the gas-phase reaction LaCl3(NH2Me) → LaCl3 + MeNH2 / PBE0-D3(BJ) (remark: not checked against measurements) / bond strength as the dissociation enthalpy at T = 298 K: 126.6 kJ mol⁻¹ / molar reaction entropy Δ_rS_m at 298 K and 1 bar: 152 J/(mol K)
clean NiSi(010) surface (indexed in Pnma with b as the shortest axis), Cl atom (bonded to Si of the surface) of reacted HCl (split into Cl (on Si) and H (on Si)), surface concentration Γ = 0.89 nm⁻² / r2SCAN ΔSCF on r2SCAN+rVV10 geometries (remark: its lab check passed, but had no case like this; the thin slab distorts; the surface is metastable, as it has a lower form; other products may be lower) / Cl 2p3/2 BE (vs. EF, one-point calibration to experiment): 198.63 eV
F-covered Si(100) at 8.5 F atoms/nm², starting from the clean p(2×2) buckled-dimer surface, reaction HF(g) → F(surface) + 1/2 H2(g), 1.18 nm² surface cell / HSE06//r2SCAN+rVV10 (remark: r2SCAN+rVV10 missed its lab check on metals; a rebuilt layer, which a real surface needn't reach) / average reaction energy from zero to this coverage: -1.73 eV
Si₃₀C₁₀O₅₅H₃₀ supercell representing OSG (SiCOH) with 1 terminal methyl per 3 Si, reaction Si-O + H2O → Si-OH + H-O of one molecule with one Si-O bond, one site picked for a low-lying TS, d(Si–O) = 1.64 Å, ∠Si–O–Si = 124°, attacked Si bound to 3 O + 1 C, leaving O to 2 Si / PBE0-D3(BJ) on r2SCAN+rVV10 geometries (remark: the same calculation in r2SCAN+rVV10 missed its lab check on reaction energies; the glass is a bond-switching model) / product-state energy with the free molecule plus empty glass as the zero of energy (negative = more stable): -0.33 eV
non-crystalline InGaZnO₄ carrying 6.9 OH per nm² of surface, N atom (in C6H18HfN3; bonded to 2 C and Hf, and to Ga of the surface) of the adsorbed product of the step O-H* + Hf(NMe2)4 → O-Hf(NMe2)3* + HNMe2, surface concentration Γ = 0.86 nm⁻² / r2SCAN+rVV10 (remark: one small patch, and a learned potential made the glass; the surface is metastable, as it has a lower form; the product may have lower forms) / N–C bond length: 1.47 angstrom / N–Hf bond length: 2.28 angstrom / d(N–Ga_surf): 1.99 angstrom / height relative to the topmost heavy atom of the surface before adsorption: 1.0 angstrom
Pca2_1 HfO₂ (100) slab in vacuum (6 cation layers), polarization along c, HCl adsorbed on both sides, 1 per side per 25 Å² surface cell / HSE06 on r2SCAN+rVV10 geometries (remark: not checked against measurements) / surface energy γ (mean of both faces, relative to the crystal and free HCl at 0 K): 0.66 J m⁻² / ΔE vs. bulk m-phase (P21/c) and free HCl at 0 K: 246.8 meV per cation / bulk energy difference ΔE, parent phase minus monoclinic (P21/c) phase: 72.4 meV per cation / average adsorption energy E_ads per HCl molecule, referenced to the clean slab (negative if favourable): -1.358 eV
the reaction SiFN(CH3)2* → N(CH3)2* + SiF* on Si-terminated IrSi(011) (axes b < a < c) / r2SCAN+rVV10//rev-vdW-DF2 (remark: not checked against measurements) / reaction energy with each species adsorbed separately: 0.83 eV
bare bixbyite Sc2O3(111), top Sc atom (originally bonded to 5 O) carrying 1 hfac (the surface has 1 H on its O atoms), 1.67 nm² cell / r2SCAN+rVV10 (remark: a state may be metastable) / Sc Bader charge: 2.11 e / total ligand charge from Bader analysis: -0.91 e / displacement of the Sc atom toward the vacuum: 0.07 angstrom / d_min(Sc–surface): 2.03 angstrom / CN of Sc to the surface (remaining bonds, excluding ligands): 5
non-crystalline SiO₂ with 4.1 surface OH per nm², reaction O-H* + O-SiH2I* → (O)2SiH2* + HI (later ligand exchange; following O-H* + SiH2I2 → O-SiH2I* + HI; the grafted Si is bonded to one O of the surface), 1.45 nm² surface cell / r2SCAN+rVV10 (remark: one patch of a glass that a learned potential made) / product-state bond length of the newly formed Si–O bond: 1.65 angstrom / product-state bond length of the newly formed H–O bond: 0.97 angstrom
non-crystalline Al₂O₃ carrying 7.2 OH per nm² of surface, surface O atom (bonded to 3 Al, and to Hf of the adsorbate; 1.7 Å below the adsorbate-free surface's top heavy atom) beside intact adsorbed HfI4, surface concentration Γ = 0.90 nm⁻² / PBEsol ΔSCF on r2SCAN+rVV10 geometries (remark: its lab check passed, but had no case like this; one small patch, and a learned potential made the glass; the surface is metastable, as it has a lower form; a bond of the surface opens) / EB(O 1s) (adsorbate-free surface E_vac = 0, calibrated to one experimental line): 535.96 eV / O 1s relative binding energy (substrate line set to zero): -0.08 eV
H/Ge(100)-(2×1) at 1 ML coverage (one H on each dimerized Ge), band of the Ge-Cl stretch of Cl bonded to Ge (one mode per cell) at the reacting site after the step Ge-H* + HfCl4 → Ge-Cl* + HfHCl3, cell area 1.3 nm² / rev-vdW-DF2 (remark: the product may have lower forms) / band position (harmonic approximation): 359 cm⁻¹
glassy AlN, one Ar atom, static, min.-energy site, 1 cell, d(center–nearest atom) = 1.99 Å in pristine glass, min. contact d(Ar···N) = 2.60 Å / r2SCAN+rVV10 (remark: a learned potential made the glass; bonds of the glass change) / maximum guest harmonic frequency in the frozen-host approximation: 270 cm⁻¹ / ω_harm of the guest (2nd highest mode, fixed host): 210 cm⁻¹ / guest harm. vib. freq. (3rd highest, glass fixed): 170 cm⁻¹
gaseous C5F12, name: perfluoropentane / binary-encounter-Bethe (BEB) theory on Hartree-Fock orbitals with an ωB97M-V threshold (remark: not checked against measurements; its ionization threshold is unsure) / E(σ_max) for electron-impact ionization: 130 eV
interstitially incorporated La in amorphous TiO₂, q = +3, mean over supercells / HSE06 on r2SCAN geometries (remark: not checked against measurements; a learned potential made the glass; a lower path may be missing) / barrier to diffuse 10 Å from its lowest-energy site: 4.48 eV
zb-ZnO:Mg with Mg on 25% of cation sites, no applied stress, one SQS realization with cell contents Zn₃₆Mg₁₂O₄₈ / r2SCAN meta-GGA (remark: not checked against measurements) / total energy difference with respect to the wurtzite phase: 24.6 meV per formula unit
clean TiN(100) surface after addition of 8.4 Cl/nm², recoil ejection of Cl from the surface, 3.678 eV Cl recoil perpendicular to and away from the surface, outermost site, 1 Cl–Ti surface bond, cell area 0.71 nm², 0 K, one run / r2SCAN molecular dynamics / local magnetic moment in the atomic spheres of the Cl at 13.73 fs: 0.00 μ_B / local magnetic moment in the atomic spheres of the Cl at 26.57 fs: 0.00 μ_B / local magnetic moment in the atomic spheres of the Cl at 46.21 fs: 0.00 μ_B / local magnetic moment in the atomic spheres of the Cl at 71.48 fs: 0.30 μ_B
gas-phase Si⁻ formation from Si(NCO)⁻ by NCO elimination / ωB97M-V//ωB97X-D3(BJ) (remark: not checked against measurements) / dissociation energy D_0: 4.58 eV
dissociation of aqueous C₅H₁₂NO₂S⁺ into H⁺ and C₅H₁₁NO₂S, ligand, in any protonation state: L-methioninate / ωB97M-V/SMD//B3LYP-D4 with 12 explicit outer waters (remark: the method's mean absolute error on like measurements is 1.1 log units) / pKa (25 °C): 0.7 / ΔG°_rxn(25 °C): 4.1 kJ mol⁻¹
ZrSiO4 [I41/amd], N on O's site, charge 0, spin 1/2, about Cs symmetry, nucleus: Zr with 7 O at 2.13 to 2.33 Å and 1 N at 2.28 Å, 2.28 Å from the atom with the most spin / HSE06 hybrid DFT (remark: the isotropic part is numerically unsure by about 3 MHz; the isotropic part lacks core polarization) / A(⁹¹Zr) principal value (smallest in magnitude): 8.42 MHz / intermediate-magnitude principal value of the ⁹¹Zr hyperfine tensor: 8.57 MHz / zirconium-91 principal hyperfine coupling (largest in magnitude): 9.88 MHz
La-doped tetragonal (P42/nmc) HfO₂ with La on 6.25% of cation sites and compensating vacancies on 1.56% of O sites, coherent with the (001) plane of the polar phase at -1% biaxial strain, in its own most stable orientation, one SQS supercell (Hf₃₀La₂O₆₃) / DFT-LDA (remark: not checked against measurements; the tetragonal cell is distorted, and is tetragonal only on average) / one third of the trace of the optical dielectric tensor: 5.13
a single Cu adatom on Mo(110) under 1.5% of biaxial compression / DFT (PBEsol) (remark: not checked against measurements) / minimum activation energy for surface diffusion by hopping: 0.260 eV
AlH(CH₃)* → AlH* + CH₃* on Al-terminated γ-TiAl(110) / optB88-vdW//rev-vdW-DF2 (remark: this method puts whole depositions too far uphill) / reaction energy with each species adsorbed separately: 0.38 eV
dissociative electron capture by gaseous AsH₂ to give AsH + H⁻ / CCSD(T)//ωB97X-D3(BJ) (remark: not checked against measurements) / thermochemical threshold Eth(0 K): 2.17 eV
unsupported ultrathin film of rutile-phase GeO₂ (P42/mnm) consisting of 3 cation planes parallel to (110), uncovered surfaces / r2SCAN+rVV10 (remark: not checked against measurements) / surface stress fxx (x along the 2.88 Å cell edge, tensile > 0): 4.01 N/m / surface stress f⊥ (perpendicular to the 2.88 Å cell edge, positive for tension): -2.39 N/m / absolute off-diagonal component of the surface stress tensor, with one axis along the 2.88 Å cell edge: 0.00 N/m
bond scission in SiCl₂CH₃* yielding SiClCH₃* + Cl* on Si-terminated TiSi(210) (axes chosen so that b < c < a) / harmonic transition-state theory on rev-vdW-DF2 (remark: this method missed its lab check on barriers) / log₁₀ of the forward rate constant kf (s⁻¹) at 200 °C: 11.8 / log₁₀ of the forward rate constant kf (s⁻¹) at 300 °C: 12.1 / log₁₀ of the forward rate constant kf (s⁻¹) at 400 °C: 12.2 / log10 of the reverse reaction rate per site in s⁻¹ at unit coverages and 300 °C: 11.7
4H-SiC [P63mc], O on C's site next to a vacancy of Si, 4H polytype, charge -1, spin 1/2, on the hexagonal site of C and the quasi-cubic site of Si, about C1 symmetry, nucleus: Si with 4 C at 1.83 to 1.91 Å, 1.83 Å from the atom with the most spin / HSE06 hybrid DFT / Voronoi spin population of the atom: 0.004 electrons / s-orbital spin population in the atom's PAW sphere: -0.004 electrons / spin-up minus spin-down p occupation in the atom's PAW sphere: -0.009 electrons / integrated d spin density inside the atomic PAW sphere: 0.009 electrons
bare Ru(0001), ordered monolayer of the carboxylic acid C3H6O2 (R-COOH → RCOO* + ½ H2, R = ethyl), 5.29 molecules per nm², 1 per cell / optB88-vdW on rev-vdW-DF2 geometries (remark: not checked against measurements; noisy by about 0.05 eV) / Φ_bare: 5.32 eV
ScF3(100) at its sixfold site, reaction Sc* + 3 F* + 2 Hacac(g) → Sc vacancy + ScF(acac)2(g) + 2 HF(g) at a top Sc atom (originally bonded to 6 F), 1.62 nm² cell / RPBE//r2SCAN+rVV10 (remark: r2SCAN+rVV10 missed its lab check on which materials etch; includes a rearrangement of the surface; the vacancy's form may be peculiar to r2SCAN+rVV10) / overall reaction energy, normalised to the number of atoms removed: 3.54 eV
near-interface V_O, SiO₂ on Si-strained Si₀.₅Ge₀.₅(001), at a depth of 3.0 Å in amorphous SiO₂ from interface 2, 2-fold coordinated by Si / r2SCAN meta-GGA (remark: one site in one model; shallow levels aren't counted) / thermodynamically stable charge state for all Fermi levels in the Si₀.₅Ge₀.₅ gap: 0.00 e
tungsten trioxide [P2₁/c, monoclinic], interstitial fluorine atom (Fᵢ) / DD-RSH-CAM (remark: a lower state may be missing; the guest may have taken a host atom's site; a charge may not be stable; this method missed its lab check) / charge-state transition level (3+/2+) referenced to the VBM: 2.15 eV / charge-state transition level (3+/2+) under the CBM: 1.72 eV
4H-SiC slab with SiO₂-covered polar surfaces, C atom (bonded to 1 C at 1.30 Å and 2 Si at 1.83 Å; bonded to the added C; 6.1 Å into the 4H-SiC from the interface at the C face (000-1) of 4H-SiC) at interstitial C (charge +1; spin moment 1 μB; 5.3 Å into the 4H-SiC from the interface at the C face (000-1) of 4H-SiC) in a stack / HSE06 ΔSCF (remark: atoms' shifts narrowly missed their lab check; one small model of the interface; the mean of any spin-split line; includes a move of the unpaired electrons, which photoemission may not show) / C 1s core-level shift (CLS) referenced to the same atom in the defect-free cell: 1.15 eV
vapor-phase ligand metathesis of SiCl(CH₃)₃ with BH₃ giving SiH(CH₃)₃ and BH₂Cl / transition-state theory with Eckart tunneling on ωB97M-V//ωB97X-D3(BJ) (remark: not checked against measurements) / log₁₀ of the rate coefficient in cm³ molecule⁻¹ s⁻¹ at 100 °C in the high-pressure limit: -20.8 / log₁₀ of the rate coefficient in cm³ molecule⁻¹ s⁻¹ at 200 °C in the high-pressure limit: -19.2 / log₁₀ of the rate coefficient in cm³ molecule⁻¹ s⁻¹ at 300 °C in the high-pressure limit: -18.2 / log₁₀ of the rate coefficient in cm³ molecule⁻¹ s⁻¹ at 400 °C in the high-pressure limit: -17.4